At the r²SCAN level, hcp Ru(0001) / 7 F atoms nm⁻² / hcp Ru(0001) (stacking from bottom to top, close-packed rows parallel) (remark: an idealized interface) shows a net Bader charge per area of the F of -4.7 e/nm².
At the r2SCAN+rVV10 level, Mn_5 cluster adsorbed on Cu(111) (no chemical reaction with the support) (remark: this method missed its lab check) shows an energy of the heaped or upright form less the flat-lying form of 0.73 eV.